Simulation summary

tetragonal WNi5Cu2 intermetallic (I4/mmm) | DFT (r2SCAN) | Im ε_inter at ħω = 0.5 eV: 46 | Im ε_inter at ħω = 0.75 eV: 48 | Im ε_inter at ħω = 1 eV: 63 | Im ε_inter at ħω = 1.25 eV: 56 | Im ε_inter at ħω = 1.5 eV: 49 | Im ε_inter at ħω = 2 eV: 37
rhombohedral InNbF6 (indium niobium fluoride) (R-3m) | DFT (r2SCAN) | size of the Nb NMR quadrupolar coupling C_Q: 14.7 MHz | maximum niobium nuclear quadrupole resonance (NQR) frequency: 2.45 MHz | principal component of the electric field gradient at the fluorine site: 3.52 ×10²¹ V/m² | electric field gradient asymmetry η at the fluorine nucleus: 0.45
cubic TiFePdGa intermetallic (F-43m) | DFT (r2SCAN) | Ti 3d partial density of states at the Fermi level per eV per Ti atom: 0.61 | Fe 3d partial density of states at the Fermi level per eV per Fe atom: 0.54 | Pd 4d partial density of states at the Fermi level per eV per Pd atom: 0.20 | Ga 4s partial density of states at the Fermi level per eV per Ga atom: 0.019 | Ga 4p partial density of states at the Fermi level per eV per Ga atom: 0.19
Sc6CuIn2 (P-62m) | DFT (r2SCAN) | average Bader volume of Sc: 14.9 Å3 | average Bader volume of Cu: 33.6 Å3 | average Bader volume of In: 39.7 Å3
rhombohedral AgSbTe2 (silver antimony telluride) (R-3m) | r²SCAN+rVV10 | density of states at the Fermi level: 0.25 per eV per atom
monoclinic Pt2Te3S (C2/m) | hybrid DFT (HSE06) | calculated band-gap energy: 0.00 eV
orthorhombic TlAlCl4 (thallium tetrachloroaluminate) (Pnma) | hybrid DFT (HSE06) | calculated minimum direct energy gap: 5.90 eV | calculated E_gap with SO coupling: 5.42 eV | calculated lowest direct energy gap with spin–orbit effects: 5.46 eV
tetragonal CaAuGaAl2 intermetallic (I4mm) | DFT (r2SCAN) | total DOS at the Fermi energy calculated with SOC: 0.31 per eV per atom
monoclinic C16H8Br2N2 (Cc) | r²SCAN+rVV10 shifted to the HSE06 gap | long-wavelength refractive index: 2.01 | high-frequency dielectric constant ε_∞: 4.03 | index of refraction n for 589 nm light: 2.20 | long-wavelength birefringence: 0.743 | birefringence Δn at 589 nm: 1.044 | ν_d: 4.5
orthorhombic FeCo intermetallic (Cmmm) | DFT (r2SCAN) | average Bader volume of Fe: 11.1 Å3 | average Bader volume of Co: 11.7 Å3
monoclinic BiCuS2 (bismuth copper sulfide) (Pm) | DFT (r2SCAN) | effective mass of electrons at an angle of 7° to [10−1]: 0.30 m₀ | effective mass of electrons at an angle of 17° to [101]: 0.56 m₀ | electron effective mass m_e* along the b direction: 0.69 m₀
orthorhombic K2AuVS4 (potassium gold vanadium sulfide) (Fddd) | r²SCAN+rVV10 | S 3p orbital occupancy per atom: 4.7 | sulfur 3p band centre (filled states only, valence band top at zero): -2.96 eV
Ti6NiGa2 (P-62m) | DFT (r2SCAN) | elastic stiffness C11: 230 GPa | elastic stiffness C12: 86.6 GPa | elastic stiffness C13: 80.9 GPa | elastic stiffness C33: 200 GPa | elastic stiffness C44: 78.7 GPa
tetragonal NaLiGa2Cl8 (sodium lithium gallium chloride) (I-4m2) | r²SCAN+rVV10 shifted to the HSE06 gap | long-wavelength refractive index: 1.68 | high-frequency dielectric constant ε_∞: 2.82 | index of refraction n for 589 nm light: 1.70 | long-wavelength birefringence: 0.053 | birefringence Δn at 589 nm: 0.057 | ν_d: 43
hexagonal EuBe3O4 (europium beryllium oxide) (P-62c) | DFT (r2SCAN) | Eu 5d orbital occupancy per atom: 0.8 | europium 5d band centre (filled states only, valence band top at zero): -6.01 eV | Eu 4f orbital occupancy per atom: 6.9 | europium 4f band centre (filled states only, valence band top at zero): -0.12 eV | O 2p orbital occupancy per atom: 5.0 | oxygen 2p band centre (filled states only, valence band top at zero): -6.22 eV
TlCo2Br6 (C2/c) | r²SCAN+U+rVV10 | average volume per atom: 30.6 A^3/atom
rhombohedral BaCaAg4In2 intermetallic (R-3m) | DFT (r2SCAN) | average Bader volume of Ba: 30.6 Å3 | average Bader volume of Ca: 15.1 Å3 | average Bader volume of Ag: 26.8 Å3 | average Bader volume of In: 27.7 Å3
Ba6AgIn3 (P21/m) | DFT (r2SCAN) | Ba 5d partial density of states at the Fermi level per eV per Ba atom: 0.64 | Ag 4d partial density of states at the Fermi level per eV per Ag atom: 0.023 | In 5s partial density of states at the Fermi level per eV per In atom: 0.039 | In 5p partial density of states at the Fermi level per eV per In atom: 0.46
monoclinic C14H9ClN2 (P21) | r²SCAN+rVV10 shifted to the HSE06 gap | direct-transition absorption onset at α = 1 × 10⁴ cm⁻¹: 3.36 eV | calculated absorption edge offset above E_g: 0.09 eV | direct-transition absorption onset at α = 10 × 10⁴ cm⁻¹: 3.36 eV | linear absorption coefficient (direct transitions, 589 nm): 0.00 per μm | ideal solar cell efficiency η (thickness L = 0.5 μm, direct absorption): 1.9 %
monoclinic CdRb3B5O10 (P21/c) | DFT (r2SCAN) | elastic stiffness C44: 8.0 GPa | elastic stiffness C55: 20.6 GPa | elastic stiffness C66: 11.3 GPa | elastic stiffness C15: 7.4 GPa | elastic stiffness C25: -1.7 GPa | elastic stiffness C35: -15.2 GPa
cubic AgCs2AsBr6 (Fm-3m) | r²SCAN+rVV10 shifted to the HSE06 gap | long-wavelength refractive index: 2.40 | high-frequency dielectric constant ε_∞: 5.77 | index of refraction n for 589 nm light: 2.80 | direct-transition absorption onset at α = 1 × 10⁴ cm⁻¹: 2.63 eV | calculated absorption edge offset above E_g: 1.24 eV | direct-transition absorption onset at α = 10 × 10⁴ cm⁻¹: 2.63 eV
tetragonal Sc2MgPt3 intermetallic (P4/mmm) | DFT (r2SCAN) | reflectivity for light of wavelength 450 nm: 42 % | reflectivity for light of wavelength 550 nm: 56 % | reflectivity for light of wavelength 633 nm: 67 % | reflectivity for light of wavelength 650 nm: 68 %
TaPd4Cu5 (P-1) | DFT (r2SCAN) | density of states at the Fermi level: 0.41 per eV per atom
hexagonal Ni7Pd intermetallic (P-6m2) | DFT (r2SCAN) | shear elastic modulus: 80.4 GPa | Young's modulus E: 213 GPa | Poisson ratio (ν): 0.33 | mass density: 9.59 g/cm3 | incompressibility K: 205 GPa | universal anisotropy index A^U: 0.85